Calculated properties

(110) SSb4Sc5 surface (space group I4/mmm, No. 139), 8.6 Å thick by SOGGA → workfunction 4.0 eV